DFT results

V6OsCo [Pm-3] by GGA-PBEsol → mean density of states in a window of roughly ±0.2 eV centred on E_F 0.862 states/eV per atom
monoclinic C8H10N2O3 [Cc] by rVV10 (remark: without LO-TO splitting) → ω_max(Γ) 3196 cm^-1
rhombohedral scandium silver selenide (ScAgSe2) [R-3m] by GGA-PBEsol → electron effective mass 1.12 m_0
monoclinic MoW6 intermetallic [C2/m], at 12 GPa by WC → mean density of states in a window of roughly ±0.2 eV centred on E_F 0.485 states/eV per atom
rhombohedral cesium rhodium fluoride (Cs3RhF6) [R-3] by HSE → density 4.701 g/cm³, avg. NN distance r_NN 2.288 Å, unit cell dimension a 6.870 Å, c-axis length 15.96 Å, min. NN distance for Rh 1.987 Å
O3-NaO2Sc [R-3m], +4.5% shear strain between [0001] and [1-100] by GGA-PBEsol → calculated minimum vertical band gap 4.661 eV
wurtzite AsGa [P63mc] by v2-sregTM → orientationally averaged effective hole mass (harmonic average) 0.142 m_0, median optical transition energy E_med 3.907 eV [lab value: AsGa (F-43m): hole mass 0.48 m_e]
K2CO3 [P21/m], on the lattice of Ag2CO3 by HSE06+BSE → lowest direct exciton binding energy 3.152 eV, BSE refractive index at 589 nm 1.697 [lab value: unstrained K2CO3 (monoclinic): refractive index 1.426 (at 589 nm, lower of two listed indices)]